* Rh$_{4}$CuAl$_{5}$ (space group P4/mmm), -1.2% biaxial strain in the (001) plane: SOGGA11 strain-induced change in total energy 3.813 meV per atom, average in-plane stress (tensile positive) -3.636 GPa